DFT results

Ru2EuSb2 in I4/mmm, tetragonal | r²SCAN | shear modulus: 48 GPa | Young's modulus: 124 GPa
LiCrC2O6 in R-3, rhombohedral | r²SCAN | shear modulus: 55 GPa | Young's modulus: 135 GPa
CeFeRuB6 in Imm2 | r²SCAN | shear modulus: 165 GPa | Young's modulus: 407 GPa
Cd2B2O5 in P-1, triclinic | r²SCAN | shear modulus: 33 GPa | Young's modulus: 90 GPa
GaPd2Gd in Pnma, orthorhombic | r²SCAN | shear modulus: 34 GPa | Young's modulus: 93 GPa
Ag5Mg7La6 in P-62m, hexagonal | PBE | shear modulus: 12 GPa | Young's modulus: 34 GPa
spinel MgLu2S4 | r²SCAN | shear modulus: 29 GPa | Young's modulus: 76 GPa
Cs2SiTe3 in C2/m, monoclinic | r2SCAN+rVV10 | shear modulus: 5 GPa | Young's modulus: 13 GPa
Pt3MgB in P-62m, hexagonal | r²SCAN | shear modulus: 38.4 GPa | Young's modulus: 108 GPa
AlGaO3 in R3c, rhombohedral | PBE | shear modulus: 114 GPa | Young's modulus: 291 GPa
Ag2LaTlTe4 in P4mm, tetragonal, no spin | r2SCAN+rVV10 | shear modulus: 14.4 GPa | Young's modulus: 38.5 GPa
HgZr2S in R-3m, rhombohedral | r²SCAN | shear modulus: 50 GPa | Young's modulus: 131 GPa
Cd2EuBa in Fm-3m, cubic | r²SCAN | shear modulus: 14.7 GPa | Young's modulus: 37.1 GPa
MgVO3 in Cmcm | r²SCAN | shear modulus: 37 GPa | Young's modulus: 100 GPa
Rh2LaAs2 in I4/mmm, tetragonal | r²SCAN | shear modulus: 22 GPa | Young's modulus: 62 GPa
CeBC in Cmcm | r²SCAN | shear modulus: 89 GPa | Young's modulus: 221 GPa